Calculated properties

Task: estimate the ωB97X-D3(BJ) result for gaseous SnHCl⁻ (doublet, anion of: chlorohydridotin).
Answer: Sn-H distance 1.794 Å, Sn-Cl distance 2.510 Å and Cl-Sn-H angle 93 degrees

Q: What does ωB97X-D3(BJ) give for gaseous SnH2Ph⁻ (singlet, anion of: dihydrido(phenyl)tin)?
A: The Sn-H distance (center to ligand) is 1.790 Å, the Sn-C distance (center to ligand) is 2.226 Å, the smallest C-Sn-H angle is 93 degrees, the largest C-Sn-H angle is 94 degrees and the H-Sn-H angle is 93 degrees.

Task: estimate the ωB97X-D3(BJ) result for gaseous SnHF⁻ (doublet, anion of: fluorohydridotin).
Answer: Sn-H distance 1.806 Å, Sn-F distance 2.039 Å and F-Sn-H angle 93 degrees

Task: estimate the ωB97X-D3(BJ) result for gaseous SnH3Et (name: ethyltrihydridotin).
Answer: Sn-H distance (center to ligand) 1.706 Å, Sn-C distance (center to ligand) 2.138 Å, smallest C-Sn-H angle 109 degrees, largest C-Sn-H angle 111 degrees and H-Sn-H angle 109 degrees

Task: estimate the ωB97X-D3(BJ) result for gaseous SnH3(SMe)⁺ (doublet, cation of: trihydrido(methanethiolato)tin).
Answer: Sn-H distance (center to ligand) 1.678 Å, Sn-S distance 2.541 Å, smallest H-Sn-H angle 116 degrees, largest H-Sn-H angle 118 degrees, smallest H-Sn-S angle 99 degrees and largest H-Sn-S angle 101 degrees

Q: What does ωB97X-D3(BJ) give for gaseous SnH3 (name: tin trihydride)?
A: The Sn-H distance (center to ligand) is 1.709 Å, the smallest H-Sn-H angle is 109 degrees and the largest H-Sn-H angle is 110 degrees.

Q: What does PBE0-D3(BJ) give for gaseous SnH3(tBu)?
A: The Sn-H distance (centre to ligand) is 1.714 Å, the Sn-C distance (centre to ligand) is 2.176 Å, the intrinsic atomic orbital charge on the central Sn is 0.65 e and the Bader charge on the central Sn is 1.40 e.

Task: estimate the ωB97X-D3(BJ) result for gaseous SnH2Cl⁺ (singlet, cation of: chlorodihydridotin).
Answer: Sn-H distance (center to ligand) 1.675 Å, Sn-Cl distance 2.226 Å, Cl-Sn-H angle 115 degrees and H-Sn-H angle 130 degrees

Q: What does ωB97X-D3(BJ) give for gaseous SnH2(C2H4) (name: (ethylene)dihydridotin)?
A: The Sn-H distance (center to ligand) is 1.759 Å, the shortest Sn-C distance (center to ligand) is 2.612 Å, the longest Sn-C distance (center to ligand) is 2.765 Å, the C2H4-Sn-H angle is 84 degrees and the H-Sn-H angle is 94 degrees.

Q: What does PBE0-D3(BJ) give for gaseous SnH (remark: spin-orbit coupling is treated only roughly)?
A: The Sn-H distance (centre to ligand) is 1.779 Å, the intrinsic atomic orbital charge on the central Sn is 0.16 e and the Bader charge on the central Sn is 0.43 e.

Task: estimate the ωB97X-D3(BJ) result for gaseous SnH2(NH2) (name: amidodihydridotin).
Answer: Sn-H distance (center to ligand) 1.721 Å, Sn-N distance 2.030 Å, H-Sn-H angle 110 degrees and H-Sn-N angle 104 degrees

Task: estimate the ωB97X-D3(BJ) result for gaseous SnHEt (name: ethylhydridotin).
Answer: Sn-H distance (center to ligand) 1.770 Å, Sn-C distance (center to ligand) 2.177 Å and C-Sn-H angle 93 degrees

Task: estimate the ωB97X-D3(BJ) result for gaseous SnH2Br (name: bromodihydridotin).
Answer: Sn-H distance (center to ligand) 1.715 Å, Sn-Br distance 2.470 Å, Br-Sn-H angle 106 degrees and H-Sn-H angle 111 degrees

Q: What does ωB97X-D3(BJ) give for gaseous SnHCl2⁻ (singlet, anion of: dichlorohydridotin)?
A: The Sn-H distance is 1.786 Å, the Sn-Cl distance (center to ligand) is 2.477 Å, the Cl-Sn-Cl angle is 98 degrees and the Cl-Sn-H angle is 92 degrees.

Task: estimate the ωB97X-D3(BJ) result for gaseous SnH(NH2)2⁻ (singlet, anion of: diamidohydridotin).
Answer: Sn-H distance (center to ligand) 1.797 Å, Sn-N distance (center to ligand) 2.144 Å, H-Sn-N angle 92 degrees and N-Sn-N angle 101 degrees

Q: What does ωB97X-D3(BJ) give for gaseous SnH2(AsH3) (name: (arsine)dihydridotin)?
A: The Sn-H distance (center to ligand) is 1.768 Å, the Sn-As distance is 2.733 Å, the As-Sn-H angle is 81 degrees and the H-Sn-H angle is 92 degrees.

Q: What does ωB97X-D3(BJ) give for gaseous SnH(OH)3⁺ (doublet, cation of: hydridotrihydroxotin)?
A: The Sn-H distance (center to ligand) is 1.667 Å, the shortest Sn-O distance (center to ligand) is 1.892 Å, the longest Sn-O distance (center to ligand) is 2.012 Å, the smallest H-Sn-O angle is 115 degrees, the largest H-Sn-O angle is 131 degrees and the smallest O-Sn-O angle is 67 degrees.

Q: What does ωB97X-D3(BJ) give for gaseous SnH(OMe)3 (name: hydridotrimethoxotin)?
A: The Sn-H distance (center to ligand) is 1.687 Å, the shortest Sn-O distance (center to ligand) is 1.940 Å, the longest Sn-O distance (center to ligand) is 1.953 Å, the smallest H-Sn-O angle is 109 degrees, the largest H-Sn-O angle is 117 degrees and the smallest O-Sn-O angle is 103 degrees.

Q: What does ωB97X-D3(BJ) give for gaseous SnH2Br2⁺ (doublet, cation of: dibromodihydridotin)?
A: The Sn-H distance (center to ligand) is 1.672 Å, the Sn-Br distance (center to ligand) is 2.507 Å, the Br-Sn-Br angle is 71 degrees, the Br-Sn-H angle is 110 degrees and the H-Sn-H angle is 129 degrees.

Q: What does ωB97X-D3(BJ) give for gaseous SnH2Et⁻ (singlet, anion of: ethyldihydridotin)?
A: The Sn-H distance (center to ligand) is 1.799 Å, the Sn-C distance (center to ligand) is 2.231 Å, the C-Sn-H angle is 94 degrees and the H-Sn-H angle is 93 degrees.

Task: estimate the PBE0-D3(BJ) result for gaseous SnH2(OMe2).
Answer: Sn-H distance (centre to ligand) 1.785 Å, Sn-O distance (centre to ligand) 2.372 Å, intrinsic atomic orbital charge on the central Sn 0.22 e and Bader charge on the central Sn 0.85 e

Task: estimate the ωB97X-D3(BJ) result for gaseous SnH2Me2⁺ (doublet, cation of: dihydridodimethyltin).
Answer: Sn-H distance (center to ligand) 1.687 Å, shortest Sn-C distance (center to ligand) 2.101 Å, longest Sn-C distance (center to ligand) 2.526 Å, C-Sn-C angle 98 degrees, smallest C-Sn-H angle 95 degrees and largest C-Sn-H angle 120 degrees

Q: What does ωB97X-D3(BJ) give for gaseous SnH2(tBu) (name: (tert-butyl)dihydridotin)?
A: The Sn-H distance (center to ligand) is 1.727 Å, the Sn-C distance (center to ligand) is 2.178 Å, the C-Sn-H angle is 108 degrees and the H-Sn-H angle is 107 degrees.

Q: What does ωB97X-D3(BJ) give for gaseous SnHBr3⁻ (doublet, anion of: tribromohydridotin)?
A: The Sn-H distance is 1.729 Å, the Sn-Br distance (center to ligand) is 2.640 Å, the smallest Br-Sn-Br angle is 118 degrees, the largest Br-Sn-Br angle is 120 degrees and the Br-Sn-H angle is 96 degrees.

Task: estimate the ωB97X-D3(BJ) result for gaseous SnH3(SiMe3)⁺ (doublet, cation of: trihydrido(trimethylsilyl)tin).
Answer: Sn-H distance (center to ligand) 1.689 Å, Sn-Si distance 2.814 Å, H-Sn-H angle 117 degrees and H-Sn-Si angle 100 degrees

Q: What does ωB97X-D3(BJ) give for gaseous SnHBr3 (name: tribromohydridotin)?
A: The Sn-H distance is 1.687 Å, the Sn-Br distance (center to ligand) is 2.432 Å, the Br-Sn-Br angle is 108 degrees and the Br-Sn-H angle is 111 degrees.

Task: estimate the ωB97X-D3(BJ) result for gaseous SnH3I⁺ (doublet, cation of: trihydridoiodotin).
Answer: Sn-H distance (center to ligand) 1.679 Å, Sn-I distance 2.832 Å, smallest H-Sn-H angle 118 degrees, largest H-Sn-H angle 119 degrees, smallest H-Sn-I angle 95 degrees and largest H-Sn-I angle 100 degrees